DFT results

Q: What does DFT-r2SCAN give for tetragonal Co9B2Ge4 [I-42m] (+4.5% uniaxial strain along [001], other dimensions held)?
A: The density of states within about 0.4 eV of the Fermi level is 0.612 states/eV per atom, the spin polarisation near the Fermi level is -38.98 %, the largest spin moment on one atom is 1.031 μB, the energy relative to the unstrained cell is 18.40 meV/atom and the uniaxial stress, positive in tension is 11.15 GPa.